[r²SCAN+D3(BJ)] RbLuTe2 (No. 166), at the lattice parameters of CsLuTe2: calculated band gap = 1.78 eV
[HSE06] CaIn2SnO6 (No. 146), +1.5% (10-10) biaxial strain, out-of-plane dimension fixed: calculated band gap = 3.14 eV
[LDA+SOC] Rb2ZnF4 (No. 139), at the lattice parameters of Rb2CdF4: calculated band gap = 3.88 eV
[AM05] TaMo4CN4 (No. 156): calculated band gap = 0.00 eV
[PBEsol] Fe5Ga (C2/m), +1.6% uniaxial strain along [010]: calculated band gap = 0.00 eV
[HSE06] Ti2CuAg3 (No. 187), +1.5% (11-20) biaxial strain, out-of-plane dimension fixed: calculated band gap = 0.00 eV
[mTASK] Cr2InB2 (No. 65): calculated band gap = 0.00 eV
[HSE06] TaAgGa2 (P4/mmm): calculated band gap = 0.00 eV
[HSE06] KNaCdSiS2Se2 (P1): calculated band gap = 2.40 eV
[HSE06] ordered Ta0.5Nb0.5Pt4 (No. 83): calculated band gap = 0.00 eV
[PBEsol] Zn2SeTe (P3m1), at 0.5 GPa: calculated band gap = 0.51 eV; vs lab value: ZnSe0.5Te0.5 (alloy, F-43m) at ambient pressure: band gap 2.12 eV
[r²SCAN+rVV10] CaLaIr2 (No. 225): calculated band gap = 0.00 eV
[r2SCAN] Li3NbO4 (No. 139), under biaxial strain of +1.5% in the (110) plane: calculated band gap = 1.62 eV
[PBEsol] Lu2NbVO8 (No. 82): calculated band gap = 2.69 eV
[r²SCANh] gamma-InSe (R3m), -0.8% uniaxial strain along [11-20]: calculated band gap = 1.31 eV; vs lab value: unstrained InSe (γ, R3m): band gap 1.25 eV (single crystal, 298 K, PL peak energy, exfoliated multilayer flake about 20 nm thick, photoluminescence)
[r2SCAN] La2O3 (No. 60): calculated band gap = 4.42 eV; vs lab value: La2O3 (P-3m1): band gap 5.5 eV